DFT results

| Formula | Space group | Functional | Volume [A^3/atom] |
|---|---|---|---|
| La3TaO7 | No. 62 | r2SCAN meta-GGA | 15.1 |